Simulation summary

In experiments on BaTiO3 (P4mm) at ambient pressure, the density is 6.02 g/cm³ (300 K). In experiments on BaTiO3 (tetragonal, P4mm) at ambient pressure, a = 3.994, c = 4.038 Å (powder, X-ray diffraction).
Task: estimate the PBEsol result for tetragonal BaTiO3 [P4mm, tetragonal] (at 4 GPa).
Answer: lattice constant a 3.938 Å, lattice constant c 3.970 Å, density 6.289 g/cm³, mean distance to the nearest neighbour 2.092 Å, shortest distance from Ba to its first shell of neighbours 2.763 Å and longest distance from Ba to its first shell of neighbours 2.829 Å